According to scalar-relativistic LDA, an isolated neutral H–Cl atom pair (head-on impact, CM-frame energies, lowest electronic state obtained) (remark: not checked against measurements) has an internuclear separation at closest approach for E = 1 eV of 0.875 angstrom, an internuclear separation at closest approach for E = 3 eV of 0.835 angstrom, an internuclear separation at closest approach for E = 10 eV of 0.741 angstrom, an internuclear separation at closest approach for E = 30 eV of 0.603 angstrom, an internuclear separation at closest approach for E = 100 eV of 0.4136 angstrom and an internuclear separation at closest approach for E = 300 eV of 0.2431 angstrom.
At the rev-vdW-DF2//r2SCAN+rVV10 level, the etch step (*Si)2(*SiH)Si(NH2) + HF(g) + H2O(g) → (*Si)2SiF(NH2) + *SiH2 + H2O(g) (HF breaking the Si-Si dimer bond, with H2O as the proton's relay) on Si(100)-(2×1), with one NH2 and one H on each dimer, and every NH2 on the same side of the row (1.18 nm² cell) (remark: r2SCAN+rVV10 missed its lab check on barriers) shows an E_a (from the adsorbed state) of 1.89 eV, a ΔE‡ measured from the separated reactants of 0.62 eV and a transition-state energy relative to the adsorbed products of 2.39 eV.
At the optB88-vdW on rev-vdW-DF2 geometries level, an ordered monolayer of the thiol C7H8S (R-SH → RS* + H*, R = benzyl, H* on a surface anion) on pristine m-HfO2(-111) (coverage 2.29 molecules nm⁻², 1 per surface cell) (remark: not checked against measurements) shows a grafting energy per molecule from the vapour onto the ungrafted surface (favourable when negative) of -2.16 eV.
At the DFT-r2SCAN level, the bcc Mo(110) / CsCl-type OsSi(110) junction (listed from the bottom up, matched at 11:6 surface cells, strained by up to 1.4%, each crystal's close-packed rows turned from the last one's by 9°) (remark: this method missed its lab check; an idealized interface) shows a work of adhesion between the lower Mo and the upper OsSi of 4.11 J/m^2.
At the r2SCAN+rVV10 level, an inhibitor layer of butanethiol (bound by BuSH + NH2* → C4H9S* + NH3) on amorphous Si3N4 with 4.3 NH2 and 4.3 NH per nm² (1.16 nm² cell, 0.9 molecules per nm²) (remark: one patch of a glass that a learned potential made; the slab has a lower form; this layer may not form) shows a highest occupied level of the slab relative to vacuum of -4.83 eV and a slab CBM position on the absolute (vacuum) energy scale of -0.84 eV.
At the DFT (LDA) level, Si-alloyed polar Pca2₁ Hf0.5Zr0.5O2 with Si on 9.38% of cation sites (σ = 0, single SQS configuration, Zr15Hf14Si3O64) (remark: not checked against measurements; uncertain, as one strain is very soft) shows an isotropic aggregate bulk modulus, (K_V + K_R)/2 of 213 GPa and a polycrystalline shear modulus in the Hill approximation of 95 GPa.
At the DFT-r2SCAN level, Ta at the (10-13)[1-210] symmetric tilt grain boundary of hcp Ru (area per solute atom of 0.67 nm²) (remark: only its sign was checked against measurements; the host has moments that may be an artifact) shows an effect of solute on work of separation, per solute atom, Rice-Wang (positive = cohesion-enhancing, negative = embrittling), without solute rearrangement to other surface sites of 0.38 eV and a ΔW_sep (solute at its as-cleaved surface site) of 0.09 J/m^2.
At the transition-state theory on optB88-vdW//r2SCAN+rVV10 level, the reaction MoOCl4 → MoOCl3* + Cl* at a full inhibitor layer of trimethoxy(propyl)silane (bound by Si(nPr)(OMe)3 → SiC5H13O2* + CH2O* + ½ H2; 2.0 per nm²) on bare Mo(110) (1.54 nm² cell, gas at 10 Pa) (remark: not checked against measurements; an unconfirmed saddle; the inhibitors move aside, over an unknown barrier; the product can fall back, so it assumes a further step that takes 1 s; with estimated vibrations) shows a lg(r_net / s⁻¹) per site, competing pathways excluded, T = 250 °C of -0.5, a lg(r_net / s⁻¹) per site, competing pathways excluded, T = 400 °C of -0.4 and a lg(r_net / s⁻¹) per site, competing pathways excluded, T = 550 °C of -0.3.
At the PBEsol at r2SCAN's lattice level, a pair made of an interstitial hydrogen atom and nitrogen on the oxygen site (H_i–N_O) in indium gallium zinc oxide in #10 (Ga/Zn row ordering, q = 0, point group Cs) shows a H···O distance from the defect H atom to the nearest acceptor it points toward of 2.026 angstrom and a N-H bond distance at the defect site of 1.029 angstrom.
According to ωB97M-V//ωB97X-D3(BJ), the gas-phase protolysis ZrF4 + HI → ZrF3I + HF (remark: this method missed its lab check on activation energies; the saddle lies below the separated products) has an enthalpy of activation at 298 K (singlet pathway, from separated reactants) of 32.4 kJ mol⁻¹.
According to PBE0-D3(BJ), the gas-phase reaction Ir(CO)4 → Ir(CO)3 + CO (remark: not checked against measurements) has a bond dissociation enthalpy at 298 K of 147.0 kJ mol⁻¹ and a molar reaction entropy Δ_rS_m at 298 K and 1 bar of 163 J/(mol K).
At the r2SCAN+rVV10 level, an unsupported 6-cation-layer (100) slab cleaved from ferroelectric o-Hf0.5Zr0.5O2 (Pca21) (polar axis: c, ordering: alternate Hf/Zr planes, surface substitution: O → NH, count on each face: 1 per 26 Å² cell) (remark: not checked against measurements; sensitive to the arrangement of H; the k-mesh can miss a band edge) shows an ionization potential (IP) on the positive-polarization side of 5.54 eV, an ionization energy (IE) at the face with negative polarization charge of 5.75 eV, an electron affinity (positive polarization face) of 2.52 eV, a depth of the conduction band minimum below the vacuum level of the negative polar face of 2.73 eV and a calculated electronic band gap (counting any surface states) of 3.02 eV.
At the LAK + Boltzmann transport with a constant mean free path level, MoAl5 in #182 (after r2SCAN structural relaxation) (remark: the same calculation in r2SCAN missed its lab check) shows an apparent charge-carrier density from the modulus of the mean Hall constant at 295 K of 1.90 ×10²² cm⁻³ and a Hall mobility μ_H at 295 K per nanometer of mean free path of 1.30 cm² V⁻¹ s⁻¹.
At the RPBE//r2SCAN+rVV10 level, a neutral Sn atom on Si's site in clean Si(001)-2×1 with its top two layers of Ge (slab model with a 2.36 nm² lateral cell) (remark: r2SCAN+rVV10 missed its lab check) shows a segregation energy from layer 9 to layer 3 (between dimer rows), negative if favorable of -0.33 eV, a ΔE_seg (L9 → L4, trough site between dimer rows), <0 favourable of -0.17 eV, an E_seg, 9th → 4th layer, under a dimer row (negative if favorable) of -0.03 eV and an E_seg(9→6), negative = favourable of -0.04 eV.
At the r2SCAN on r2SCAN+rVV10 geometries level, a surface Al atom (bonded to H and 3 O; level with the adsorbate-free surface's top heavy atom) beside reacted SiH4 (split into SiH3 (on O) and H (on Al)) on bare amorphous Al2O3 (coverage 0.90 per nm²) (remark: one small patch, and a learned potential made the glass; other products may be lower) shows an initial-state Bader charge of Al (no core hole) of 2.40 e and a Bader charge of Al with the core hole (hole charge included) of 2.72 e.
At the r2SCAN with a full core hole level, an O atom (neighbours In at 2.17 Å (which has 4 O), In at 2.20 Å (6 O), In at 2.21 Å (5 O), In at 2.42 Å (5 O); 2.63 Å from the defect) at an O vacancy (charge 0; the missing O was bonded to 3 In; nearest metals In at 1.8 Å, In at 2.2 Å, In at 2.3 Å, In at 2.8 Å and Ga at 3.8 Å) in amorphous In-Ga oxide (In:Ga = 3:1) (remark: such values missed their lab check; a learned potential made the glass) shows a ΔE_onset (O K-edge XAS, relative to the same atom without the defect) of -0.53 eV and an O K-edge XAS spectral centroid relative to that of the same atom in the absence of the defect of -0.27 eV.